## CdFrP (P4/nmm, #129), (1 0 0) facet, thickness t = 15.7 Å
HSEsol+SOC results
E$_{vac}$ − E$_{CBM}$: 2.6 eV

## HfNb2Si2 (P4/mbm), (100) surface, 13.6 Å film
LDA results
density of electronic states g(E) within roughly 0.2 eV on either side of the Fermi level: 0.657 states/eV per atom

## AgZrHfMg (P4mm, #99), (1 1 0) facet, thickness t = 6.7 Å
r²SCAN results
density of electronic states g(E) within roughly 0.2 eV on either side of the Fermi level: 0.980 states/eV per atom

## Ge5S2SeTe2 (Cm), (010) surface, 4.0 Å film
HSE results
theoretical E$_{gap}$: 1.4 eV

## TiZrHf$_{2}$S$_{8}$ (P3m1, #156)
r²SCANh results
theoretical largest gap near E$_{F}$: 1.239 eV
theoretical ε(lowest unoccupied) − ε(highest occupied): 1.239 eV

## InNi$_{2}$Np$_{2}$ (P4/mbm, #127), (1 0 0) facet, thickness t = 3.5 Å
r²SCAN results
remark: not the ground state
density of electronic states g(E) within roughly 0.2 eV on either side of the Fermi level: 0.690 states/eV per atom
spin polarisation in the vicinity of the Fermi level: 24.70 %
largest on-site spin moment: 4.103 μ_B

## Al$_{6}$AgCa (P4/mmm, #123)
r²SCAN results
density of electronic states g(E) within roughly 0.4 eV on either side of the Fermi level: 0.227 states/eV per atom

## Mn$_{5}$VNb$_{4}$ (P4/mmm, #123)
PET-OMat-S (machine-learned potential) results
compression modulus: 207 GPa

## Pt$_{2}$FeTa (P4/mmm, #123), neutral Pt antisite on the Fe site, 32-atom cell, chemical potentials of the pure elements
SevenNet-l3i5 (machine-learned potential) results
energy of formation: -0.7 eV

## NbTaN (P$\bar{3}$m1, #164), (10$\bar{1}$0) facet, thickness t = 10.7 Å
r²SCAN results
avg. NN distance r$_{NN}$: 2.125 Å
slab thickness between the outermost nuclei: 9.346 Å
shortest interatomic contact: 2.038 Å

## L12 AuCu3 (Pm-3m), Si substituting for Cu, 1 in 24
PET-OMAD-S (machine-learned potential) results
ΔE$_{sub}$: 0.0 eV

## Ti6Pb2O (P-3m1), (10-10) surface, 10.3 Å film
r²SCAN results
density of electronic states g(E) within roughly 0.2 eV on either side of the Fermi level: 1.035 states/eV per atom

## Pd5Cu4 (I4/mmm), neutral O interstitial, 27-atom cell
BEEF-vdW results
density of electronic states g(E) within roughly 0.4 eV on either side of the Fermi level: 0.915 states/eV per atom

## GaIn$_{9}$Mg$_{2}$ (P4/mmm, #123)
HSE results
E$_{form}$: 0.0 eV atom⁻¹

## Al$_{4}$AuPt$_{3}$Y$_{2}$ (P$\bar{4}$m2, #115)
HSE results
density of electronic states g(E) within roughly 0.4 eV on either side of the Fermi level: 0.483 states/eV per atom

## AgBF$_{5}$ (P4/n, #85)
r²SCAN-L results
density of electronic states g(E) within roughly 0.4 eV on either side of the Fermi level: 0.147 states/eV per atom

## NiCu5 (Amm2), (010) surface, 7.5 Å film
HSE results
remark: doubtful: it includes the strain energy of another functional's geometry
specific surface energy: 1.6 J/m2

## TaAt4 (C2/m), I substituting for At (site 3 of 3), 1 in 24
rev-vdW-DF2 results
theoretical largest gap near E$_{F}$: 0.213 eV
theoretical ε(lowest unoccupied) − ε(highest occupied): 0.213 eV

## La4Au2Ag3 (P-3m1), neutral Au-on-La antisite (7-fold site), 36-atom cell
AM05 results
density of electronic states g(E) within roughly 0.4 eV on either side of the Fermi level: 0.747 states/eV per atom

## chalcostibite CuSbS$_{2}$, Ru atom occupying a Cu lattice site, 1 of 8 replaced
PET-OMat-S (machine-learned potential) results
ΔE$_{sub}$: 1.7 eV

## SnAu$_{3}$Pd$_{4}$ (I4/mmm, #139), (1 0 0) facet, thickness t = 6.3 Å
r²SCAN results
work function φ: 4.9 eV

## CoMgB (P4/nmm, #129), neutral vacant Mg site, 24-atom simulation cell
HSE12s results
density of electronic states g(E) within roughly 0.4 eV on either side of the Fermi level: 0.234 states/eV per atom

## SnGe$_{4}$Te$_{5}$ (Cm, #8), (0 1 0) facet, thickness t = 6.3 Å
rev-vdW-DF2 results
E$_{vac}$ − E$_{CBM}$: 4.3 eV

## ZrW2MoS8 (Cm), neutral Li interstitial, 24-atom cell
LDA results
remark: doubtful: the cells may differ in a second way, such as a distortion that only some of them made, so their differences needn't come from the stated change
density of electronic states g(E) within roughly 0.4 eV on either side of the Fermi level: 0.245 states/eV per atom

## CaGa2Al2 (P4/nmm), (100) surface, 8.6 Å film
WC results
work function φ: 3.9 eV

## LaCa$_{2}$SbO$_{6}$ (P2$_{1}$/c, #14)
PBEsol+D3 results
remark: doubtful: it includes the strain energy of another functional's geometry
E$_{form}$: -2.7 eV atom⁻¹

## AuCuO$_{2}$ (P6$_{3}$/mmc, #194), (10$\bar{1}$0) facet, thickness t = 7.7 Å
r²SCAN+D4 results
theoretical E$_{gap}$: 0.0 eV

## Ni$_{5}$Pt$_{2}$ (I4/mmm, #139)
SevenNet-l3i5 (machine-learned potential) results
E$_{form}$: 0.0 eV atom⁻¹

## Ga2SeS (Pm), sheet, 2 layers
LDA results
E$_{vac}$ − E$_{CBM}$: 4.1 eV

## NaCl-type ScSe, Ta atom occupying a Sc lattice site, 1 of 16 replaced
HSE results
remark: doubtful
ΔE$_{sub}$: 3.1 eV

## Co$_{5}$Mo$_{3}$ (Cmmm, #65)
PET-OMat-S (machine-learned potential) results
volume per atom: 12 Å³/atom

## AlB2-type MgB$_{2}$ (P6/mmm, #191), Nb atom occupying a Mg lattice site, 1 of 8 replaced
r²SCAN results
a-axis length: 3.068 Å
unit cell dimension c: 3.482 Å
average of the 12 shortest interatomic distances from the doping site: 2.469 Å
relative change in volume per atom: -0.775 %